formula	system	functional	remark	result
bare Ru(0001)	reaction HfCl4 → HfCl3* + Cl* at a full inhibitor layer of 1,2,4-triazole (bound by triazole → C2H3N3*; 3.8 per nm²), 1.57 nm² cell, gas at 10 Pa	transition-state theory on rev-vdW-DF2//r2SCAN+rVV10	not checked against measurements; an unconfirmed saddle; the inhibitors move aside, over an unknown barrier; with estimated vibrations	Arrhenius activation energy of the reaction from the adsorbed state (250 °C) 0.85 eV; log10 of the rate constant of the reaction from the adsorbed state in s⁻¹ (250 °C) 4.9; log10 of the reverse rate constant in s⁻¹ (250 °C) 7.8; log10 of the forward rate per site in s⁻¹, ignoring the reverse reaction (250 °C) 4.1
bare Mo(110) slab	reaction HfCl4 → HfCl3* + Cl* at a full inhibitor layer of butylphosphonic acid (bound by BuPO3H2 → PC4H10O3* + ½ H2; 5.9 per nm²), 1.54 nm² cell, gas at 10 Pa	transition-state theory on rev-vdW-DF2//r2SCAN+rVV10	not checked against measurements; a higher saddle may lie on the way; an inhibitor lifts off the surface, over an unknown barrier; from a constrained structure, not a true saddle; includes a rearrangement of the surface; the inhibitors move aside, over an unknown barrier; the top may be a constrained point on the way into the layer; with estimated vibrations	Arrhenius activation energy of the reaction from the adsorbed state (250 °C) 1.46 eV; log10 of the rate constant of the reaction from the adsorbed state in s⁻¹ (250 °C) -1.6; log10 of the forward rate per site in s⁻¹, ignoring the reverse reaction (250 °C) -12.0